Computed values

r2SCAN+rVV10 gives SrU2S6 [P-31m, #162] an average electron effective mass of 16.00 m₀.
DFT (r2SCAN) predicts that α-TmAlB4 has a reflectance at 450 nm of 42 %, a reflectance at 550 nm of 45 %, a reflectance at 633 nm of 49 % and a reflectance at 650 nm of 49 %.
DFT (r2SCAN) predicts that ZnGa2TeO6 [C2/c, #15] has an average electron effective mass of 0.79 m₀.
DFT (r2SCAN) gives InSbO4 (indium antimonate) [P21/c, #14] a 5p-projected electron count per Sb site in the occupied bands of 1.1, a barycentre of the filled part of the Sb 5p band referenced to the valence band edge Ev of -4.66 eV, a 2p-projected electron count per O site in the occupied bands of 5.0 and a barycentre of the filled part of the O 2p band referenced to the valence band edge Ev of -2.40 eV.